DFT results

1. CsLiPbSe2 (space group C2/m, no. 12), (001) face, 9.8 Å thick: HSE03+SOC (remark: doubtful: it includes the strain energy of another functional's geometry) surface energy σ 0.11 J/m²
2. IrAsTe (space group P21/c), (110) surface, 13.1 Å film: SCAN+rVV10 (remark: doubtful: it includes the strain energy of another functional's geometry) surface energy σ 1.77 J/m²
3. Sr2Ni3 (space group Immm), (100) surface, 6.3 Å film: r²SCAN surface energy σ 0.91 J/m²
4. YInO3 (space group Pnma), (001) surface, 5.5 Å film: HSE06 surface energy σ 1.34 J/m²